Crystal & Space group & System & Theory & Remark & Result \\
\hline
β-trisilicon tetranitride & - & boron-silicon pair (B$_{Si}$–Si$_{N}$), on the N site with 3 Si neighbours at a mean 1.73 Å, net spin 0 μB at charge 0 and 1 μB at charge -1 & HSE06 + one-dimensional multiphonon theory & the same atoms are lower as another defect; one charge is never the lowest (negative U); from an extrapolated curve; such values missed their lab check badly, and real capture can be far faster & electron capture cross-section σ$_n$ at room temperature via direct multiphonon emission, defect charge q = 0 before capture 3.6e-14 cm²; electron capture cross-section σ$_n$ at 150 K via direct multiphonon emission, defect charge q = 0 before capture 5.3e-14 cm²; electron capture cross-section σ$_n$ at 450 K via direct multiphonon emission, defect charge q = 0 before capture 2.7e-14 cm²; direct multiphonon electron capture coefficient at room temperature for the defect in charge state 0 5e-07 cm³/s; thermal activation energy of σ$_n$ near 300 K, electron capture at q = 0 -0.02 eV \\
monoclinic ZrO2 & P21/c & N on O's site, on the O site with 3 Zr neighbours at a mean 2.09 Å, net spin 0 μB at charge +3 and 1 μB at charge +2, in a metastable form at charge +2 & HISS + one-dimensional multiphonon theory with HSE06 coupling & one charge is never the lowest (negative U); the spin is unsure; a lower electronic state was found; the carrier changes its orbital on the way; one vibration describes it poorly; from an extrapolated curve; near or past the s-wave limit, so it only shows fast capture; such values missed their lab check badly, and real capture can be far faster & electron capture cross-section σ$_n$ at room temperature via direct multiphonon emission, defect charge q = +3 before capture 1.4e-13 cm² \\
α-quartz SiO2 & P3221 & F on O's site next to S on O's site, net spin 1 μB at charge 0 and 0 μB at charge -1, in a metastable form at charge -1 & DD-r2SCAN + one-dimensional multiphonon theory with HSE06 coupling & one charge is never the lowest (negative U); depends on where the coupling is taken; such values missed their lab check badly, and real capture can be far faster & electron capture cross-section σ$_n$ at room temperature via direct multiphonon emission, defect charge q = 0 before capture 7.6e-17 cm² \\
monoclinic hafnium dioxide & P2$_1$/c, No. 14 & sulfur-vacancy pair (S$_{O}$–V$_{O}$), on the O site with 3 Hf neighbours at a mean 2.08 Å and the O site with 3 Hf neighbours at a mean 2.08 Å, net spin 0 μB at charge +2 and 1 μB at charge +1, in a metastable form at charge +1 & DD-r2SCAN + one-dimensional multiphonon theory with HSE06 coupling & it has rearranged away from the named sites; from an extrapolated curve; depends on where the coupling is taken; such values missed their lab check badly, and real capture can be far faster & electron capture cross-section σ$_n$ at room temperature via direct multiphonon emission, defect charge q = +2 before capture 2.2e-15 cm² \\
anatase titania & - & iron at the titanium position (Fe$_{Ti}$), net spin 3 μB at charge +1 and 4 μB at charge 0 & r2SCAN + one-dimensional multiphonon theory with HSE06 coupling & the same atoms are lower as another defect; from an extrapolated curve; other routes probably dominate; such values missed their lab check badly, and real capture can be far faster & electron capture cross-section σ$_n$ at room temperature via direct multiphonon emission, defect charge q = +1 before capture 1.1e-19 cm² \\
tetragonal strontium titanium oxide & - & titanium-site vacancy (V$_{Ti}$), net spin 1 μB at charge -1 and 0 μB at charge -2, in a metastable form at charge -1 & DD-r2SCAN + one-dimensional multiphonon theory with HSE06 coupling & one charge is never the lowest (negative U); depends on the cell's size; may include a distortion of the host itself; such values missed their lab check badly, and real capture can be far faster & electron capture cross-section σ$_n$ at room temperature via direct multiphonon emission, defect charge q = -1 before capture 2.4e-19 cm² \\
diamond cubic elemental silicon & Fd$\bar{3}$m, No. 227 & zinc-chromium pair (Zn$_{Si}$–Cr$_{i}$), net spin 4 μB at charge 0 and 5 μB at charge -1 & HISS + one-dimensional multiphonon theory with HSE06 coupling & the carrier changes its orbital on the way; depends on where the coupling is taken; such values missed their lab check badly, and real capture can be far faster & electron capture cross-section σ$_n$ at room temperature via direct multiphonon emission, defect charge q = 0 before capture 2.1e-17 cm² \\
tetragonal rutile stannic oxide & - & mercury at the tin position (Hg$_{Sn}$), net spin 1 μB at charge -1 and 0 μB at charge -2 & r2SCAN + one-dimensional multiphonon theory with HSE06 coupling & such values missed their lab check badly, and real capture can be far faster & electron capture cross-section σ$_n$ at room temperature via direct multiphonon emission, defect charge q = -1 before capture 1.3e-19 cm² \\
cubic yttrium(III) oxide & Ia$\bar{3}$, No. 206 & silicon at the yttrium position (Si$_{Y}$), on the Y site with 6 O neighbours at a mean 2.28 Å, net spin 0 μB at charge +1 and 1 μB at charge 0 & HISS + one-dimensional multiphonon theory with HSE06 coupling & one charge is never the lowest (negative U); the carrier changes its orbital on the way; from an extrapolated curve; near or past the s-wave limit, so it only shows fast capture; depends on where the coupling is taken; such values missed their lab check badly, and real capture can be far faster & electron capture cross-section σ$_n$ at room temperature via direct multiphonon emission, defect charge q = +1 before capture 4.2e-13 cm² \\
diamond-cubic germanium & - & arsenic-carbon pair (As$_{Ge}$–C$_{Ge}$), net spin 1 μB at charge 0 and 0 μB at charge -1 & HSE06 + one-dimensional multiphonon theory & the pair isn't bound at some charges; from an extrapolated curve; such values missed their lab check badly, and real capture can be far faster & electron capture cross-section σ$_n$ at room temperature via direct multiphonon emission, defect charge q = 0 before capture 1.6e-14 cm²; electron capture cross-section σ$_n$ at 150 K via direct multiphonon emission, defect charge q = 0 before capture 2.1e-14 cm²; electron capture cross-section σ$_n$ at 450 K via direct multiphonon emission, defect charge q = 0 before capture 1.3e-14 cm²; direct multiphonon electron capture coefficient at room temperature for the defect in charge state 0 4.1e-07 cm³/s; thermal activation energy of σ$_n$ near 300 K, electron capture at q = 0 -0.01 eV \\
α-Al2O3 & R-3c & As on Al's site, net spin 0 μB at charge 0 and 1 μB at charge -1 & HSE06 + one-dimensional multiphonon theory & depends on where the coupling is taken; such values missed their lab check badly, and real capture can be far faster & electron capture cross-section σ$_n$ at room temperature via direct multiphonon emission, defect charge q = 0 before capture 4e-15 cm²; electron capture cross-section σ$_n$ at 150 K via direct multiphonon emission, defect charge q = 0 before capture 5.3e-15 cm²; electron capture cross-section σ$_n$ at 450 K via direct multiphonon emission, defect charge q = 0 before capture 3.3e-15 cm²; direct multiphonon electron capture coefficient at room temperature for the defect in charge state 0 7.6e-08 cm³/s; thermal activation energy of σ$_n$ near 300 K, electron capture at q = 0 -0.01 eV \\
InGaZnO4 & P2/m & Li on Zn's site next to Si on Ga's site, with its cations ordered, net spin 1 μB at charge +1 and 0 μB at charge 0 & DD-r2SCAN + one-dimensional multiphonon theory with HSE06 coupling & from an extrapolated curve; such values missed their lab check badly, and real capture can be far faster & hole-capture cross section of the 0 charge state at room temperature, direct multiphonon process 4.2e-16 cm² \\
wurtzite gallium(III) nitride & - & manganese-tin pair (Mn$_{Ga}$–Sn$_{Ga}$), net spin 3 μB at charge +2 and 4 μB at charge +1 & DD-r2SCAN + one-dimensional multiphonon theory with HSE06 coupling & the pair isn't bound at some charges; from an extrapolated curve; such values missed their lab check badly, and real capture can be far faster & hole-capture cross section of the +1 charge state at room temperature, direct multiphonon process 1.7e-16 cm² \\
zircon-type hafnium orthosilicate & - & copper at the hafnium position (Cu$_{Hf}$), net spin 3 μB at charge 0 and 2 μB at charge -1 & HSE06 + one-dimensional multiphonon theory & the same atoms are lower as another defect; the spin is unsure; from an extrapolated curve; near or past the s-wave limit, so it only shows fast capture; such values missed their lab check badly, and real capture can be far faster & hole-capture cross section of the -1 charge state at room temperature, direct multiphonon process 1.1e-13 cm²; hole-capture cross section of the -1 charge state at 150 K, direct multiphonon process 2.2e-13 cm²; hole-capture cross section of the -1 charge state at 450 K, direct multiphonon process 7e-14 cm²; hole trapping coefficient at room temperature via direct multiphonon emission, trap charge state -1 prior to capture 6.7e-07 cm³/s; activation energy of the hole capture cross section near 300 K for charge state -1 -0.03 eV \\
wurtzite aluminium nitride & - & magnesium-hydrogen pair (Mg$_{Al}$–H$_{i}$), net spin 0 μB at charge 0 and 1 μB at charge -1, in a metastable form at charge -1 & HISS + one-dimensional multiphonon theory with HSE06 coupling & one charge is never the lowest (negative U); one vibration describes it poorly; other routes probably dominate; such values missed their lab check badly, and real capture can be far faster & hole-capture cross section of the -1 charge state at room temperature, direct multiphonon process 4.5e-18 cm² \\
orthorhombic disilicon dinitride oxide & Cmc2$_1$, No. 36 & vanadium at the silicon position, net spin 0 μB at charge +1 and 1 μB at charge 0 & HISS + one-dimensional multiphonon theory with HSE06 coupling & depends on where the coupling is taken; such values missed their lab check badly, and real capture can be far faster & hole-capture cross section of the 0 charge state at room temperature, direct multiphonon process 1.6e-19 cm² \\
monoclinic gallia & - & selenium at the oxygen position (Se$_{O}$), on the O site with 3 Ga neighbours at a mean 1.91 Å, net spin 1 μB at charge +1 and 0 μB at charge 0 & HSE06 + one-dimensional multiphonon theory & one charge is never the lowest (negative U); other routes probably dominate; depends on where the coupling is taken; such values missed their lab check badly, and real capture can be far faster & electron capture cross-section σ$_n$ at room temperature via direct multiphonon emission, defect charge q = +1 before capture 1.4e-20 cm²; electron capture cross-section σ$_n$ at 150 K via direct multiphonon emission, defect charge q = +1 before capture 1e-21 cm²; electron capture cross-section σ$_n$ at 450 K via direct multiphonon emission, defect charge q = +1 before capture 1.4e-19 cm²; direct multiphonon electron capture coefficient at room temperature for the defect in charge state +1 3.1e-13 cm³/s; thermal activation energy of σ$_n$ near 300 K, electron capture at q = +1 0.14 eV \\
4H-carborundum & P6$_3$mc, No. 186 & aluminum-hydrogen pair (Al$_{Si}$–H$_{i}$), on the quasi-cubic site of Si, net spin 1 μB at charge -1 and 0 μB at charge -2 & DD-r2SCAN + one-dimensional multiphonon theory with HSE06 coupling & one charge is never the lowest (negative U); the pair isn't bound at some charges; from an extrapolated curve; other routes probably dominate; such values missed their lab check badly, and real capture can be far faster & hole-capture cross section of the -2 charge state at room temperature, direct multiphonon process 2.3e-18 cm² \\
zinc-blende ZnS & F-43m & interstitial H, net spin 0 μB at charge +1 and 1 μB at charge 0 & DD-r2SCAN + one-dimensional multiphonon theory with HSE06 coupling & a lower electronic state was found; one charge is never the lowest (negative U); one vibration describes it poorly; such values missed their lab check badly, and real capture can be far faster & hole-capture cross section of the 0 charge state at room temperature, direct multiphonon process 3.4e-17 cm² \\
wurtzite ZnO & P63mc & F on O's site next to interstitial H, net spin 1 μB at charge +1 and 0 μB at charge 0 & HSE06 + one-dimensional multiphonon theory & one charge is never the lowest (negative U); the pair isn't bound at some charges; one vibration describes it poorly; from an extrapolated curve; such values missed their lab check badly, and real capture can be far faster & hole-capture cross section of the 0 charge state at room temperature, direct multiphonon process 7.8e-15 cm²; hole-capture cross section of the 0 charge state at 150 K, direct multiphonon process 1.2e-14 cm²; hole-capture cross section of the 0 charge state at 450 K, direct multiphonon process 5.8e-15 cm²; hole trapping coefficient at room temperature via direct multiphonon emission, trap charge state 0 prior to capture 7e-08 cm³/s; activation energy of the hole capture cross section near 300 K for charge state 0 -0.02 eV \\
zinc-blende boron monoarsenide & - & chromium at the boron position (Cr$_{B}$), net spin 2 μB at charge +1 and 3 μB at charge 0 & r2SCAN + one-dimensional multiphonon theory with HSE06 coupling & may be a broken-symmetry spin state; the carrier changes its orbital on the way; from an extrapolated curve; such values missed their lab check badly, and real capture can be far faster & hole-capture cross section of the 0 charge state at room temperature, direct multiphonon process 1.5e-14 cm² \\
zinc-blende ZnSe & F$\bar{4}$3m, No. 216 & hydrogen interstitial (H$_{i}$), net spin 1 μB at charge 0 and 0 μB at charge -1 & HISS + one-dimensional multiphonon theory with HSE06 coupling & one charge is never the lowest (negative U); one vibration describes it poorly; such values missed their lab check badly, and real capture can be far faster & electron capture cross-section σ$_n$ at room temperature via direct multiphonon emission, defect charge q = 0 before capture 1.8e-14 cm² \\
rutile germanium oxide & - & cobalt at the germanium position (Co$_{Ge}$), net spin 2 μB at charge -1 and 3 μB at charge -2, in a metastable form at charge -1 & DD-r2SCAN + one-dimensional multiphonon theory with HSE06 coupling & a lower electronic state was found; other routes probably dominate; such values missed their lab check badly, and real capture can be far faster & electron capture cross-section σ$_n$ at room temperature via direct multiphonon emission, defect charge q = -1 before capture 1.6e-22 cm² \\
fluorite calcium difluoride & - & yttrium at the calcium position (Y$_{Ca}$), net spin 1 μB at charge 0 and 0 μB at charge -1, in a metastable form at charge 0 & DD-r2SCAN + one-dimensional multiphonon theory with HSE06 coupling & one charge is never the lowest (negative U); a lower electronic state was found; such values missed their lab check badly, and real capture can be far faster & electron capture cross-section σ$_n$ at room temperature via direct multiphonon emission, defect charge q = 0 before capture 5.3e-14 cm² \\
bixbyite indium sesquioxide & Ia$\bar{3}$, No. 206 & gallium-vacancy pair (Ga$_{In}$–V$_{In}$), on the In site with 6 O neighbours at a mean 2.19 Å and the In site with 6 O neighbours at a mean 2.19 Å, net spin 1 μB at charge -2 and 0 μB at charge -3, in a metastable form at charge -3 & HISS + one-dimensional multiphonon theory with HSE06 coupling & one charge is never the lowest (negative U); the host also self-traps holes; from an extrapolated curve; other routes probably dominate; such values missed their lab check badly, and real capture can be far faster & hole-capture cross section of the -3 charge state at room temperature, direct multiphonon process 1.2e-16 cm² \\